First-principles data

## trigonal V₃TiPt₆Te₃Se₉S₈ [P3]
r²SCAN results
remark: the magnetic order is undecided
largest local moment: 1.09 Bohr magnetons
magnetization: 0.05 T
spin polarization ratio at the Fermi energy (absolute value): 51 %
ferromagnetic stabilization energy relative to the lowest competing magnetic order: 0.0 meV per magnetic atom